Calculated properties

Ir3Y5 [P63/mcm], nickel replacing iridium, 1 out of 12 by r²SCAN -> unit-cell edge length a 8.297 Å, unit cell dimension c 6.255 Å, mean distance between the dopant and its 11 nearest neighbours 3.147 Å, per-atom volume change ΔV/V0 -0.148 %
Sn5GeSe6 [C2/m], (010) surface, 12.5 Å film by HSE12s (remark: doubtful: it includes the strain energy of another functional's geometry) -> E_surf 0.10 J/m^2
AsP [P21/m], two-dimensional structure, number of layers: 4 by r²SCAN+D3(BJ) -> E_vac − E_VBM 4.94 eV
C2GaV3 [P63/mmc], tin replacing gallium, 1 out of 8 by r²SCAN -> unit-cell edge length a 2.926 Å, unit cell dimension c 17.70 Å, mean distance between the dopant and its 12 nearest neighbours 2.842 Å, per-atom volume change ΔV/V0 1.019 %
MgO7S2 [P-1], antimony replacing magnesium (site 1 of 2), with 25% antimony by HSE (remark: doubtful) -> largest local magnetic moment (spin contribution) 0.329 Bohr magnetons
Ba2PdSr [Immm], (010) facet, 9.1 Å thick film by GGA-PBEsol -> E_surf 0.42 J/m^2
GaPtRh2Sc4 [R-3m], zinc replacing gallium, 1 out of 4 by r²SCAN+SOC -> N(E) within ~0.4 eV of EF 0.497 states/eV per atom
AsGa3In3P5 [Pm], germanium replacing gallium (site 1 of 3), 1 out of 6 by DFT-LDA (remark: doubtful: it includes the strain energy of another functional's geometry) -> substitution energy E_sub 1.23 eV